| formula | space group | system | functional | calculated energy gap [eV] | lab value |
|---|---|---|---|---|---|
| In5As2Sb3 | Imm2 | (0 1 0)-oriented surface, film thickness 11.2 Å | HSE06 | 0.95 | bulk InAs0.4Sb0.6 (alloy, F-43m): optical gap = 0.1 eV (298 K, approximate composition of gap minimum; may be raised by Moss-Burstein shift, optical absorption) |